Simulation summary

| Compound | Case | Method | Remark | Bader atomic charge q(C) in the electronic ground state [e] | Bader charge of C with the core hole (hole charge included) [e] |
|---|---|---|---|---|---|
| (101) surface of α-cristobalite SiO₂ with Si-CH₃ groups at a coverage of 4.9 nm⁻² | surface C atom (bonded to 3 H, and to W of the adsorbate; 1.2 Å above the adsorbate-free surface's top heavy atom) beside reacted WF6 (split into CH3F5W (with CH3 from the slab, with no bond to the surface) and F (on Si)), at a coverage of 0.61/nm² | r2SCAN on r2SCAN+rVV10 geometries | other products may be lower | -0.34 | -1.21 |